r2SCAN run on Zr5Ti3Tc in R3, (12-32) surface finished: surface formation energy = 1.8 J m-2
r2SCAN+rVV10 run on Be1 Li2 Sn1 Te4(1 0 1) in I-4 (remark: may be polar) finished: surface formation energy = 0.5 J m-2
r2SCAN run on O8 Pb1 Th3(1 0 0) in P4/nbm finished: surface formation energy = 1.0 J m-2
r2SCAN run on Al1 Cr1 N4 O2 P2(0 1 0) in Pmc2_1 finished: surface formation energy = 0.8 J m-2